Computed values

Task: estimate the PBEsol on HSE06 geometries result for F on O's site next to N on O's site in wurtzite ZnO in P63mc (charge +1, spin 1/2, about Cs symmetry, nucleus: Zn with 1 N at 1.91 Å and 2 O at 1.92 Å, 1.91 Å from the atom with the most spin).
Answer: CQ(⁶⁷Zn) 43.2 MHz and local spin population from Voronoi analysis 0.024 electrons

Q: What does PBEsol on HSE06 geometries give for the point defect Zn_Al in α-aluminum(III) oxide in R-3c (charge 0, spin 1/2, about C1 symmetry, nucleus: Zn with 6 O at 1.92 to 2.12 Å, part of the defect, 2.08 Å from the atom with the most spin) (remark: not a gapped ground state in this method)?
A: The CQ(⁶⁷Zn) is 22.8 MHz and the local spin population from Voronoi analysis is 0.138 electrons.

Task: estimate the r2SCAN on HSE06 geometries result for the (Oᵢ + Sn_Ga) complex in indium gallium zinc oxide in P2/m (Ga and Zn ordered in rows, charge 0, spin 1/2, about C1 symmetry, nucleus: Zn with 5 O at 1.94 to 2.14 Å, 2.14 Å from the atom with the most spin, mean of 2 alike) (remark: this charge is never the stable one; the sign means little, as η is near 1).
Answer: CQ(⁶⁷Zn) -17.2 MHz

Task: estimate the DD-PBE0 on HSE06 geometries result for the (Zn_Si + Sb_Si) complex in elemental silicon-I (charge 0, spin 1/2, about Cs symmetry, nucleus: Zn with 3 Si at 2.32 to 2.40 Å and 1 Sb at 2.57 Å, part of the defect, 2.39 Å from the atom with the most spin) (remark: probably depends on the cell's size).
Answer: CQ(⁶⁷Zn) -25.1 MHz and local spin population from Voronoi analysis 0.102 electrons

Q: What does PBEsol on HSE06 geometries give for the point defect Zn_Si in 4H-carborundum (4H polytype, charge 0, spin 1, on the hexagonal site of Si, about Cs symmetry, nucleus: Zn with 4 C at 1.96 to 2.12 Å, part of the defect, 2.12 Å from the atom with the most spin)?
A: The CQ(⁶⁷Zn) is -34.5 MHz and the local spin population from Voronoi analysis is 0.145 electrons.